First-principles data

Formula; System; Method; Remark; Emission width at 0 K (electron capture at charge +1) [eV]
monoclinic HfO2; Nb dopant on a Hf site paired with a vacant O site, on the O site with 4 Hf neighbours at a mean 2.20 Å, net spin 0 μB at charge +1 and 1 μB at charge 0; HISS; such values missed their lab check; 0.51